DFT results

Within r²SCAN, an O–B defect pair (O_{i}–B_{Ge}) in zinc-blende Si0.5Ge0.5 (space group F-43m) (an ordered alloy, charge -1, Cs symmetry, local vibrational mode: the 3rd highest of 11, an asymmetric Si-B-Si stretch) is found to have a harmonic wavenumber of 599 cm-1, a harmonic wavenumber (64-site cell, one k-point) of 605 cm-1 and a harmonic wavenumber (¹⁰B in place of ¹¹B at the defect's B) of 623 cm-1. The band of the rock of CH2 bonded to two C (mixed with the rock of CH3 bonded to C; the higher in wavenumber of 2 such; one mode per cell) at the reacting site after the step Ru(EtCp)2 → C14H17Ru* + H* (Ru(EtCp)2 dissociates at a C-H bond of an ethyl's CH3) on Ir(111) with no preadsorbed species (1.0 nm² per periodic cell) was studied in GGA-PBEsol (remark: such values missed their lab check in r2SCAN+rVV10; the product may have lower forms), where its harmonic wavenumber equals 755 cm-1. Within r²SCAN, a N–Ge defect pair (NO–GeLa) in A-La2O3 (charge 0, at a 4-fold site of O, C1 but nearly Cs symmetry, further mode above the host's phonon bands: the 2nd highest of 2, largest on an O with 1 Ge, 3 La, 5 O and 1 N as neighbours) is found to have a harmonic wavenumber of 617 cm-1. The band of the umbrella of CH3 bonded to Si (2 modes per cell) at the reacting site after the step SiMe3* → SiMe2* + Me* (earlier: SiMe3(NMe2) dissociates at its bond to NMe2) on Ru(0001) with no preadsorbed species (1.0 nm² per periodic cell) was studied in rev-vdW-DF2 (remark: such values missed their lab check in r2SCAN+rVV10; the product may have lower forms), where its harmonic wavenumber (intensity-weighted mean) equals 1215 cm-1.